Formula & System & Functional & Remark & Passivation reaction energy (negative if exothermic) exchanging atoms with rhombohedral Sb and Si (Fermi level at mid-gap of Si0.75Ge0.25) [eV] \\
\hline
Si dangling bond (backed by three Si) with Sb in place of the Si near the interface of SiO2 on Si0.75Ge0.25(001) strained to Si & 0.8 Å into the Si0.75Ge0.25 from interface 2 & HISS & one site in one model; not checked against measurements & -1.14 \\